{"formula": "Au1 Ba1 Ga1(001) slab", "sg": "No. 198", "case": "10.4 Å thick layer", "xc": "HSE06", "density of states within about 0.2 eV of the Fermi level [states/eV per atom]": 0.434}
{"formula": "Al5 Co4 Ir1(110) slab", "sg": "No. 123", "case": "8.1 Å thick layer", "xc": "HSE12s", "remark": "doubtful", "density of states within about 0.2 eV of the Fermi level [states/eV per atom]": 0.293}
{"formula": "Ag1 Al1 Au1 Y1", "sg": "No. 216", "xc": "TASK", "density of states within about 0.2 eV of the Fermi level [states/eV per atom]": 0.337, "mean Fermi velocity [10⁵ m/s]": 7.806}
{"formula": "Al2 Nb1 Rh1", "case": "slab model of the (110) surface, thickness t ≈ 8 Å (ordered-cell indices), Ru substitution at the outermost Al sites", "xc": "PBEsol", "density of states within about 0.2 eV of the Fermi level [states/eV per atom]": 0.859}
{"formula": "Mg5Pd", "sg": "P4/mmm", "xc": "r2SCAN", "density of states within about 0.2 eV of the Fermi level [states/eV per atom]": 0.321}
{"formula": "Cu2 In2 Sb1(100) slab", "sg": "No. 12", "case": "8.6 Å thick layer", "xc": "LDA", "density of states within about 0.2 eV of the Fermi level [states/eV per atom]": 0.500}
{"formula": "MgScCu2", "sg": "Fm-3m", "case": "(110) surface, 6.7 Å film", "xc": "TM", "density of states within about 0.2 eV of the Fermi level [states/eV per atom]": 0.715}
{"formula": "Al3 Nb1 Rh2(110) slab", "sg": "No. 123", "case": "8.3 Å thick layer", "xc": "HSEsol+SOC", "density of states within about 0.2 eV of the Fermi level [states/eV per atom]": 0.474}